DFT results

crystal & case & theory & result \\
\hline
rock salt AlN with Ca on 8.33% of the cation sites and Ge on 8.33% of the cation sites & stress-free, one quasi-random Al40Ca4Ge4N48 cell & r2SCAN+rVV10 & mean net Bader charge of Al 2.53 e; mean net Bader charge of Ge 2.13 e; mean net Bader charge of Ca 1.38 e; mean net Bader charge of N -2.40 e \\
wurtzite AlN with O on 6.25% of the anion sites and compensating vacancies on 2.08% of the cation sites & (0001) film at -2% biaxial strain, Al47N45O3 cell & r2SCAN+rVV10 & mean net Bader charge of Al 2.51 e; mean net Bader charge of N -2.50 e; mean net Bader charge of O -1.75 e \\